Computed values

formula; symmetry; system; method; N(E) within ~0.4 eV of E_F [states/eV per atom]
Cu3SbSe4; P-43m, cubic; neutral antisite Sb on the Se sublattice, 32-atom cell; r2SCAN+rVV10; 0.397